## Nb2PtAl3 (P63/mmc, #194)
r2SCAN meta-GGA results
magnitude of the Al quadrupole coupling constant: 3.25 MHz
highest ν_NQR(Al): 0.959 MHz